Computed values

Within r2SCAN, the niobium molybdenum germanide Nb4MoGe3 (I4/mcm) is found to have an interband ε2 (0.5 eV) of 54, an interband ε2 (0.75 eV) of 46, an interband ε2 (1 eV) of 40, an interband ε2 (1.25 eV) of 32, an interband ε2 (1.5 eV) of 35 and an interband ε2 (2 eV) of 26.